According to DD-r2SCAN, Cd_{In} in c-In2O3 (In sublattice position coordinated by 6 O atoms, mean separation 2.19 Å, total spin magnetization 1 μB (charge state 0), 0 μB (charge state -1)) (remark: the host also self-traps holes; such barriers missed their lab check, and real ones can be far lower) has a Marcus barrier for hole capture in charge state -1 of 0.15 eV.
According to ωB97M-V//ωB97X-D3(BJ), the gas-phase dissociative electron attachment e⁻ + VCl3(NiPr2) → VCl2(NiPr2) + Cl⁻ (remark: not checked against measurements) has a thermochemical reaction threshold ΔE(0 K) of -0.49 eV.
According to HSE06 hybrid DFT, an As dangling bond (backed by one As, one Ga and one In) near the interface of Al2O3 on As-terminated In0.5Ga0.5As(001) (1.4 Å into the In0.5Ga0.5As from interface 2, the lower As-terminated (001) face of In0.5Ga0.5As against Al2O3, total charge 0, reaction: among the atoms of As-Cl + H2O, a step that breaks As-Cl, Al-O, Al-O and O-H and forms As-O, O-H, O-Al, Al-Cl and Al-O) (remark: one path at one site in one model; a more direct path may be much lower; an end point may not be fully relaxed; more than one step, with one saddle converged; the path dips below its start; not checked against measurements) has a forward barrier height of 1.84 eV.
At the r2SCAN meta-GGA level, an O vacancy near the interface of amorphous SiO2 on β-Ga2O3(010) (0.9 Å into the β-Ga2O3 from interface 1, at a site bonded to 3 Ga) (remark: one site in one model; a metastable level in HSE06; the same calculation in HSE06 missed its lab check) shows an ε(+2/+1) above the β-Ga2O3 valence band maximum of 2.06 eV and an ε(+1/0) above the β-Ga2O3 valence band maximum of 1.74 eV.
According to ωB97M-V/SMD//B3LYP-D4, the intermediate in the aqueous oxidation of the Ge-Si bond of GeH3-SiH3 (a cluster model of SiGe) by H2O2 with HF (3 further explicit waters, etchant at 1 mol/L, its parts already together, multistep oxidation; at this point: with the bond whole) has a Wiberg index of the scissile Ge–Si bond to the leaving group of 0.91, an IAO charge on the central Ge atom of 0.16 e and an intrinsic atomic orbital (IAO) charge of the departing silicon of 0.57 e.
According to RPBE//rev-vdW-DF2, Co(Me-amd)2 adsorbed on Si-terminated CoSi2(111) precovered with 2.0 Me-amd per nm² (1.49 nm² cell, Me-amd: N,N'-dimethylacetamidinate) (remark: the same calculation in rev-vdW-DF2 missed its lab check on clean surfaces; the layer rearranges into a higher form than its reference, and a lower one may exist) has an adsorption energy, with more negative values meaning stronger binding of 0.90 eV and an adsorption energy relative to that on the clean surface (positive = destabilized) of 2.69 eV.
According to r2SCAN with semicore states, an O atom (bonded to 3 Ga at 1.80 to 2.03 Å) in amorphous In-Ga-Zn oxide (In:Ga:Zn = 1:4:1) (defect-free, quenched sample 6) (remark: such values missed their lab check; a learned potential made the glass) has a NQCC C_Q for ¹⁷O of 4.90 MHz.
According to rev-vdW-DF2, H atom on the mixed Ni/Si-terminated NiSi(111) surface bearing 2.6 PF3/nm² (periodic surface cell of 1.16 square nanometres) has a nearest-neighbour H_ads–Si_surf distance of 1.51 Å.